Calculated properties

Formula; Symmetry; experimental value; Functional; Refractive index; Birefringence
tetragonal Ba2O(O2); P4/nmm, No. 129; -; r²SCAN, of the electrons alone, at long wavelengths; 1.925; 0.108
tetragonal ordered Ba0.8Sr0.2O; I4/m, No. 87; -; PBE0, of the electrons alone, at long wavelengths; 1.901; 0.003
cubic SrAcAlTiO6; F-43m, No. 216; -; HSE06, of the electrons alone, at long wavelengths; 2.085; 0.000
monoclinic Er2SiO5; P21/c, No. 14; Er2SiO5 (C2/c): refractive index = 1.825 (at 589 nm, greatest principal value); r²SCAN, of the electrons alone, at long wavelengths; 1.867; 0.027
tetragonal HfGeO4; I41/amd, No. 141; -; r²SCAN, of the electrons alone, at long wavelengths; 1.999; 0.104
trigonal Ba3Ir2O9; P-3m1, No. 164; -; HSE06, on the structure from r²SCAN, of the electrons alone, at long wavelengths; 2.325; 0.113
rhombohedral MnHfO3; R3c, No. 161; -; HSE06, on the structure from r²SCAN+U, of the electrons alone, at long wavelengths; 2.040; 0.036
monoclinic BaV(PO4)2; C2/m, No. 12; -; HSE06, on the structure from r²SCAN+U, of the electrons alone, at long wavelengths; 1.811; 0.124
LaTaO4; C2/c; -; HSEsol, of the electrons alone, at long wavelengths; 2.037; 0.104
orthorhombic Gd2Si2O7; Pnma, No. 62; -; HSE06, on the structure from r²SCAN, of the electrons alone, at long wavelengths; 1.754; 0.015
Lu4Sc4GaAl7O24; P-1; -; HSE06, of the electrons alone, at long wavelengths; 1.955; 0.039
rhombohedral Mg6CoO7; R-3, No. 148; -; HSE06, of the electrons alone, at long wavelengths; 1.787; 0.000
orthorhombic LaHfTaO6; Pna21, No. 33; -; HSE06, of the electrons alone, at long wavelengths; 2.052; 0.055
palmierite-type Sr3(PO4)2; -; -; HSE06, of the electrons alone, at long wavelengths; 1.696; 0.008
monoclinic SrCdB2O5; C2/c, No. 15; -; r²SCAN, of the electrons alone, at long wavelengths; 1.762; 0.039
H-type La2Si2O7; -; La2Si2O7 (phase not stated): refractive index = 1.762 (at 589 nm, greatest principal value); HSE06, of the electrons alone, at long wavelengths; 1.799; 0.033